tetragonal CrMoPd$_8$ (P4/m, No. 83)
functional: PBEsol
remark: not the ground state
energy of formation: -0.1 eV/atom

cubic HfAuCu$_4$ (F-43m, No. 216)
functional: HSE06
volume: 14 Å³/atom

MoOBr4 (P1)
functional: vdW-DF3-opt2
volume: 25 Å³/atom

RuAl4 (P-6m2), on the lattice of AgAl4
functional: HSE06
calculated band gap: 0.0 eV

rhombohedral Al$_6$BAs$_7$ (R3m, No. 160)
functional: revPBE0
calculated band gap: 1.7 eV

cubic Mo$_3$As (Pm-3n, No. 223)
functional: PBEsol
remark: doubtful
density of states within about 0.2 eV of the Fermi level: 0.651 states/eV per atom

monoclinic PNO$_2$F$_6$ (C2/m, No. 12), at 3 gigapascals
functional: HSE06+D3
calculated smallest direct gap: 6.024 eV

tetragonal Ba$_2$ScO$_3$Cl (P4/nmm, No. 129)
functional: PBEsol
volume: 18 Å³/atom